DFT results

At the TASK on r²SCAN geometries level, Ce-substituted Zn₂SnO₄ (P₄₁₂₂) (6.25% Sn-site substitution, [Ce] = 7.7×10²⁰ cm⁻³) (periodically repeated neutral dopants, lattice constants fixed at the undoped r2SCAN values, no SOC) (remark: not checked against measurements) shows a number of free carriers per dopant in the host's bands of 0.00.